According to harmonic transition-state theory on r2SCAN+rVV10//rev-vdW-DF2, the bond scission N2H4(a) → NH2NH(a) + H(a) on Ru(0001) with an ethylbenzene adlayer of 1.3 molecules/nm² (1.59 nm² cell, PhEt: ethylbenzene) (remark: the same calculation in rev-vdW-DF2 missed its lab check on clean surfaces' barriers) has a log10 of the forward rate constant in s⁻¹ (200 °C) of 6.2, a log10 of the forward rate constant in s⁻¹ (300 °C) of 7.5, a log10 of the forward rate constant in s⁻¹ (400 °C) of 8.4 and a log10 of the backward rate constant in s⁻¹ (300 °C, per site at unit coverages) of -0.6.
At the harmonic transition-state theory on RPBE//rev-vdW-DF2 level, the reaction Ta(N(CH3)2)4N* + H* → Ta(N(CH3)2)3N* + HN(CH3)2* on N-terminated ε-TaN(10-11) shows a log10 of the forward rate constant in s⁻¹ (200 °C, per site at unit coverages) of -10.1, a log10 of the forward rate constant in s⁻¹ (300 °C, per site at unit coverages) of -6.0, a log10 of the forward rate constant in s⁻¹ (400 °C, per site at unit coverages) of -3.1 and a log10 of the backward rate constant in s⁻¹ (300 °C, per site at unit coverages) of -22.0.
According to harmonic transition-state theory on rev-vdW-DF2, NCCN_ad → 2 CN_ad on Rh(111) (remark: this method missed its lab check on barriers) has a log10 of the forward rate constant in s⁻¹ (200 °C) of 6.0, a log10 of the forward rate constant in s⁻¹ (300 °C) of 7.2, a log10 of the forward rate constant in s⁻¹ (400 °C) of 8.0 and a log10 of the backward rate constant in s⁻¹ (300 °C, per site at unit coverages) of 0.9.
According to harmonic transition-state theory on optB88-vdW//rev-vdW-DF2, the surface step Al(CH3)3* + TaI5* → Al(CH3)3I* + TaI4* on the aluminum-terminated (110) face of Al3Ta (remark: the same calculation in rev-vdW-DF2 missed its lab check on barriers; only an estimate, as no saddle converged; further bonds break past the saddle) has a log10 of the forward rate constant in s⁻¹ (200 °C, per site at unit coverages) of 7.5, a log10 of the forward rate constant in s⁻¹ (300 °C, per site at unit coverages) of 8.3, a log10 of the forward rate constant in s⁻¹ (400 °C, per site at unit coverages) of 8.8 and a log10 of the backward rate constant in s⁻¹ (300 °C, per site at unit coverages) of -1.6.
At the harmonic transition-state theory on RPBE//rev-vdW-DF2 level, the dissociation of adsorbed MoO2Cl2 into adsorbed MoO2Cl and Cl on O-precovered Mo(321) (10.8 O atoms per nm²) (surface cell area 1.11 nm²) (remark: the layer rearranges into a higher form than its reference, and a lower one may exist; an adsorbed state may be short-lived; may be too fast, as any rise to the separated fragments isn't counted; further bonds break past the saddle) shows a log10 of the forward rate constant in s⁻¹ (200 °C) of 12.5, a log10 of the forward rate constant in s⁻¹ (300 °C) of 12.6 and a log10 of the forward rate constant in s⁻¹ (400 °C) of 12.6.
According to harmonic transition-state theory on RPBE//rev-vdW-DF2, dissociation of adsorbed C2H2 into 2 adsorbed CH on Ir(111) at a C precoverage of 3.9 nm⁻² (surface cell area 1.03 nm²) (remark: the search may have missed a lower arrangement of the layer; the barrier may be far too high, as the top wasn't joined to the reactant; no saddle, as the path falls straight to the products) has a log10 of the forward rate constant in s⁻¹ (200 °C) of 4.4, a log10 of the forward rate constant in s⁻¹ (300 °C) of 5.9, a log10 of the forward rate constant in s⁻¹ (400 °C) of 6.9 and a log10 of the backward rate constant in s⁻¹ (300 °C, per site at unit coverages) of 3.4.
At the harmonic transition-state theory on RPBE//rev-vdW-DF2 level, the reaction Al(CH3)F2* → AlF2* + CH3* on Al-terminated Al3Ti(110) shows a log10 of the forward rate constant in s⁻¹ (200 °C) of 7.2, a log10 of the forward rate constant in s⁻¹ (300 °C) of 8.1, a log10 of the forward rate constant in s⁻¹ (400 °C) of 8.8, a log10 of the backward rate constant in s⁻¹ (300 °C, per site at unit coverages) of 11.5 and a log10 of the reaction probability per collision from the gas (300 °C) of 0.0.
According to harmonic transition-state theory on optB88-vdW//rev-vdW-DF2, the reaction SiH2CH2CHCH2* → SiHCH2CHCH2* + H* on Ni/Si-terminated NiSi(111) (remark: the same calculation in rev-vdW-DF2 missed its lab check on barriers; the barrier may be too low, as DFT didn't follow the whole path) has a log10 of the forward rate constant in s⁻¹ (200 °C) of 7.5, a log10 of the forward rate constant in s⁻¹ (300 °C) of 8.5 and a log10 of the forward rate constant in s⁻¹ (400 °C) of 9.1.
At the harmonic transition-state theory on r2SCAN+rVV10//rev-vdW-DF2 level, the reaction CHCHCH* → C2H2* + CH* on N/Ti-terminated TiN(100) (remark: the same calculation in rev-vdW-DF2 missed its lab check on barriers) shows a log10 of the forward rate constant in s⁻¹ (200 °C) of -8.6, a log10 of the forward rate constant in s⁻¹ (300 °C) of -5.1, a log10 of the forward rate constant in s⁻¹ (400 °C) of -2.5 and a log10 of the backward rate constant in s⁻¹ (300 °C, per site at unit coverages) of 9.3.
According to harmonic transition-state theory on rev-vdW-DF2, loss of a C atom from CCHCHCC* to the Al/Co-terminated CoAl(110) surface, leaving CHCHCC* + C* (remark: this method missed its lab check on barriers) has a log10 of the forward rate constant in s⁻¹ (200 °C) of -4.9, a log10 of the forward rate constant in s⁻¹ (300 °C) of -1.9, a log10 of the forward rate constant in s⁻¹ (400 °C) of 0.1 and a log10 of the backward rate constant in s⁻¹ (300 °C, per site at unit coverages) of 4.2.
According to harmonic transition-state theory on optB88-vdW//rev-vdW-DF2, the reaction TiHCl3* + H* → TiCl3* + H2* on Al-terminated γ-TiAl(110) (remark: the same calculation in rev-vdW-DF2 missed its lab check on barriers; the saddle is only one stage's, and another may be higher; DFT didn't follow the whole path) has a log10 of the forward rate constant in s⁻¹ (200 °C, per site at unit coverages) of -1.9, a log10 of the forward rate constant in s⁻¹ (300 °C, per site at unit coverages) of 0.8, a log10 of the forward rate constant in s⁻¹ (400 °C, per site at unit coverages) of 2.7 and a log10 of the backward rate constant in s⁻¹ (300 °C, per site at unit coverages) of 6.0.
At the harmonic transition-state theory on rev-vdW-DF2 level, H–N bond scission of NH* to H* + N* over W(110) (remark: this method missed its lab check on barriers) shows a log10 of the forward rate constant in s⁻¹ (200 °C) of 1.7, a log10 of the forward rate constant in s⁻¹ (300 °C) of 3.7, a log10 of the forward rate constant in s⁻¹ (400 °C) of 5.2 and a log10 of the backward rate constant in s⁻¹ (300 °C, per site at unit coverages) of 0.8.